Computed values

Crystal & Symmetry & Case & Method & Remark & Result & expt. \\
\hline
Ti2MnF9 & P-3m1 & Zr substituting for Ti, 25% Zr & HSE06 hybrid DFT & - & calculated widest gap near the Fermi level 1.687 eV; calculated gap between filled and empty levels 1.606 eV; net spin moment of the cell 12 μB; largest spin moment on one atom 4.434 μB & - \\
LiBaAlF₆ (lithium barium aluminum fluoride) & P312 & neutral F vacancy (V_F), 27-atom cell, from the pure elements & BLYP+D3 & - & formation energy 6.96 eV & - \\
YRuO3 & Pnma & (001) surface, 7.7 Å film & DFT (PBEsol) & doubtful: the cells may be in different spin or electronic states, so their differences needn't come from the stated change & work function 4.29 eV & - \\
Ru4Rh5 & I4/mmm & neutral Rh vacancy (next to 6 Rh and 6 Ru), 27-atom cell & r2SCAN meta-GGA & - & mean outward shift of the defect site's first shell of neighbours -0.002 Å; largest shift of a host atom 0.060 Å & - \\
CdZn₂S₃ (cadmium zinc sulfide) & R3m & neutral S vacancy (V_S) (next to 1 Cd and 3 Zn), 24-atom cell, from the pure elements & DFT (PBEsol) & - & formation energy 3.37 eV & - \\
CoPS₃ (cobalt thiophosphate) & C2/m & freestanding sheet, 2 layers & DFT-LDA & - & density of states within about 0.2 eV of the Fermi level 0.132 states/eV per atom & - \\
CrW₅B₈ (chromium tungsten boride) & C2 & - & BEEF-vdW & - & density of states within about 0.4 eV of the Fermi level 0.416 states/eV per atom; spin polarisation near the Fermi level 2.84 %; largest spin moment on one atom 0.688 μB & - \\
Zr₂PdS₄ (zirconium palladium sulfide) & I4₁/amd & S-site Se (Se_S), 1 in 16 & DFT-LDA & doubtful: it includes the strain energy of another functional's geometry & substitution energy 0.81 eV & - \\
Ce₃AlC (cerium aluminum carbide) & R3̄m & - & DFT (PBEsol) & - & lattice constant a 6.869 Å; lattice constant c 8.409 Å & - \\
UFe2B6 & Immm & Ni substituting for Fe, 25% Ni & r2SCAN meta-GGA & - & density of states within about 0.4 eV of the Fermi level 0.503 states/eV per atom; spin polarisation near the Fermi level 27.76 %; net spin moment of the cell 5.559 μB; largest spin moment on one atom 1.751 μB & - \\
Ir₂ZnGa intermetallic & P4/mmm & (110) slab, 12.7 Å film & DFT-LDA & - & work function 5.39 eV & - \\
Nb₃Se₄ (niobium selenide) & P6₃/m & - & MS0 & - & calculated band gap 0.00 eV & band gap = 0 eV (Nb3Te4 type, a metal, no gap) \\
Cd₈Se₅Te₃ & P3m1 & neutral Se vacancy (V_Se) (site 3 of 5), 48-atom cell & DFT-LDA & - & calculated gap between filled and empty levels 0.158 eV & - \\
HfTiSnS₆ (hafnium titanium tin sulfide) & Cm & freestanding sheet, 3 layers & r2SCAN+D3(BJ) & doubtful & electron affinity 5.86 eV & - \\
Sn₂GeSi & P2₁/m & (001) slab, 20.9 Å film, hydrogen-capped & HSE06 hybrid DFT & - & calculated smallest direct gap 0.868 eV & - \\
Ga₄Al₂N₅P & R3 & N-site O (O_N) (site 3 of 3), 1 in 10 & r2SCAN meta-GGA & - & lattice constant a 5.633 Å; lattice constant c 16.20 Å; mean distance from the doped site to its 4 nearest neighbours 2.037 Å; change in volume per atom 0.345 % & - \\